First-principles data

Within PBE, the (100) surface of CuSn4AuBi4 in C2 (6.6 Å film) is found to have a work function of 3.8 eV.